Computed values

At the DFT (PBEsol) level, the (101) surface of Ta3NbMn2 (P4/mmm) (11.7 Å film) shows a specific surface energy of 3.18 J/m^2.
Measurements on V (bcc, Im-3m) find a mean surface energy of 2.5 J/m². At the PET-OMat-S (machine-learned potential) level, the (001) surface of V (Fd-3m) (8.0 Å film) shows a specific surface energy of 2.60 J/m^2.
According to r2SCAN+SOC, the (1 0 0) surface plane of IrMg2Si2 (P4/mbm) (t_film = 9.3 Å) has a specific surface energy of 1.68 J/m^2.
At the HSEsol level, the (0 1 0) surface plane of Pd3Sb2 (Ibam) (t_film = 5.4 Å) (remark: doubtful: it includes the strain energy of another functional's geometry) shows a specific surface energy of 0.73 J/m^2.
At the SCAN+rVV10 level, the (1 0 0) surface plane of Ni2Fe3Mn2 (C2/m) (t_film = 9.9 Å) (remark: not the ground state; doubtful: it includes the strain energy of another functional's geometry) shows a specific surface energy of 2.20 J/m^2.
According to HSE06 hybrid DFT, the (1 0 0) surface plane of SnGa2In (P4/nmm) (t_film = 4.9 Å) (remark: doubtful: it includes the strain energy of another functional's geometry) has a specific surface energy of 0.36 J/m^2.
At the DFT (PBEsol) level, the (11-20) surface plane of ZnLi4N2 (R-3m) (t_film = 5.4 Å) shows a specific surface energy of 0.89 J/m^2.
At the HSE06 hybrid DFT level, the (0 1 0) surface plane of Sr2N2Cl (C2/c) (t_film = 6.1 Å) (remark: doubtful: it includes the strain energy of another functional's geometry) shows a specific surface energy of 0.59 J/m^2.
According to AM05, the (1 0 0) surface plane of AgBaSF (P4/nmm) (t_film = 8.4 Å) (remark: doubtful: it includes the strain energy of another functional's geometry) has a specific surface energy of 0.62 J/m^2.
At the r2SCAN meta-GGA level, the (0 0 1) surface plane of yttrium scandate (Pnma) (t_film = 10.8 Å) shows a specific surface energy of 1.56 J/m^2.
According to DFT-LDA, the (1 1 0) surface plane of Cu4AuSc5 (P4/mmm) (t_film = 9.2 Å) (remark: doubtful: it includes the strain energy of another functional's geometry) has a specific surface energy of 1.46 J/m^2.
At the N12 level, the (1 0 0) surface plane of MnPrGe (P4/nmm) (t_film = 4.0 Å) (remark: doubtful: it includes the strain energy of another functional's geometry) shows a specific surface energy of 1.36 J/m^2.
According to PET-MAD-S 1.6 (machine-learned potential), the (1 1 1) surface plane of tricopper silicide (Pm-3m) (t_film = 8.3 Å) has a specific surface energy of 1.17 J/m^2.
At the PBEsol+D3(BJ) level, the (0 0 1) surface plane of InCu2Ca (Pmma) (t_film = 21.5 Å) (remark: doubtful: it includes the strain energy of another functional's geometry) shows a specific surface energy of 1.17 J/m^2.
According to DFT (PBEsol), the (100) surface of CrFeCo2 (I-4m2) (3.5 Å film) has a specific surface energy of 3.40 J/m^2.
At the HSE12s level, the (10-11) surface plane of Ag4Au (R-3m) (t_film = 9.9 Å) (remark: doubtful: it includes the strain energy of another functional's geometry) shows a specific surface energy of 0.88 J/m^2.
At the HSE12s level, the (1 1 0) surface plane of Au2PtLa8 (C2/m) (t_film = 10.0 Å) (remark: doubtful: it includes the strain energy of another functional's geometry) shows a specific surface energy of 0.80 J/m^2.
According to PET-OMat-S (machine-learned potential), the (001) surface of Co2Cu5 (C2/m) (7.6 Å film) has a specific surface energy of 2.60 J/m^2.
At the HSE06 hybrid DFT level, the (1 0 0) surface plane of lanthanum vanadate (P4/nbm) (t_film = 8.6 Å) shows a specific surface energy of 0.41 J/m^2.
At the HSE06 hybrid DFT level, the (10-10) surface plane of Bi2SbTe (R-3m) (t_film = 4.0 Å) (remark: doubtful: it includes the strain energy of another functional's geometry) shows a specific surface energy of 0.33 J/m^2.
At the HSE06 hybrid DFT level, the (0 1 0) surface plane of diiron carbide (Pbcm) (t_film = 7.3 Å) (remark: doubtful: it includes the strain energy of another functional's geometry) shows a specific surface energy of 2.36 J/m^2.
At the r2SCAN meta-GGA level, the (110) surface of Zr3CAs (Cmcm) (6.6 Å film) shows a specific surface energy of 2.21 J/m^2.
According to HSE06 hybrid DFT, the (1 0 0) surface plane of AlIn2N2As (Imm2) (t_film = 9.2 Å) (remark: doubtful: it includes the strain energy of another functional's geometry) has a specific surface energy of 0.92 J/m^2.
According to HSE06 hybrid DFT, the (11-20) surface plane of VTiC2 (P63/mmc) (t_film = 6.0 Å) (remark: doubtful: it includes the strain energy of another functional's geometry) has a specific surface energy of 3.33 J/m^2.
At the HSE06 hybrid DFT level, the (11-20) surface plane of AlHf2N (R-3m) (t_film = 6.3 Å) (remark: doubtful: it includes the strain energy of another functional's geometry) shows a specific surface energy of 2.04 J/m^2.
According to AM05, the (0001) surface plane of Ag3Mg (P63/mmc) (t_film = 9.5 Å) (remark: doubtful: it includes the strain energy of another functional's geometry) has a specific surface energy of 1.03 J/m^2.
At the r2SCAN+SOC level, the (1 1 0) surface plane of Ir5MoV4 (P4/mmm) (t_film = 3.9 Å) (remark: doubtful: it includes the strain energy of another functional's geometry) shows a specific surface energy of 3.08 J/m^2.
According to MACE-MPA-0 (machine-learned potential), the (100) surface of Sc2Pt2Ga (Immm) (8.5 Å film) has a specific surface energy of 1.31 J/m^2.
According to PET-OMat-S (machine-learned potential), the (0 1 0) surface plane of Ni2Sr2As2N (C2/m) (t_film = 5.9 Å) has a specific surface energy of 0.87 J/m^2.
According to MACE-MPA-0 (machine-learned potential), the (1 1 0) surface plane of MnCs2Br6 (Fm-3m) (t_film = 11.2 Å) has a specific surface energy of 0.09 J/m^2.
At the r2SCAN meta-GGA level, the (11-20) surface plane of CuZr4C2N (R-3m) (t_film = 8.2 Å) shows a specific surface energy of 2.50 J/m^2.
At the r2SCAN+rVV10 level, the (0 0 1) surface plane of Au2NiLa (Cmcm) (t_film = 3.7 Å) shows a specific surface energy of 1.56 J/m^2.